{"formula": "bare Ru(0001) surface", "case": "bis(ethylcyclopentadienyl)ruthenium adsorbed on a full inhibitor layer of imidazole (bound by imidazole → C3H3N2* + ½ H2; 4.4 per nm²), lateral cell area: 1.57 nm²", "xc": "optB88-vdW//r²SCAN+rVV10", "remark": "not checked against measurements", "molecular E_ads, negative for exothermic adsorption [eV]": -0.96}
{"formula": "bare Cu(111)", "case": "(cyclopentadienyl)tris(dimethylamido)hafnium adsorbed on a full inhibitor layer of thiophene (bound by thiophene → C4H3S* + ½ H2; 4.7 per nm²), 1.48 nm² cell", "xc": "r²SCAN+rVV10", "remark": "not checked against measurements", "molecular E_ads, negative for exothermic adsorption [eV]": -0.70}
{"formula": "clean TiN(100) surface", "case": "MoCl5 adsorbed on a full inhibitor layer of diethyl disulfide (bound by Et2S2 → 2 C2H5S*; 2.8 per nm²), less one molecule per cell,, lateral cell area: 1.78 nm²", "xc": "optB88-vdW//r²SCAN+rVV10", "remark": "not checked against measurements; the adsorbed precursor is ionized, so this holds only at about one per cell", "molecular E_ads, negative for exothermic adsorption [eV]": -1.77}
{"formula": "bare Mo(110) surface", "case": "Mo(CO)6 adsorbed on a full inhibitor layer of 1,2,4-triazole (bound by triazole → C2H3N3*; 2.6 per nm²), less one molecule per cell,, lateral cell area: 1.54 nm²", "xc": "optB88-vdW//r²SCAN+rVV10", "remark": "not checked against measurements; the adsorbed molecule has taken so much charge that it has all but reacted", "molecular E_ads, negative for exothermic adsorption [eV]": -3.45}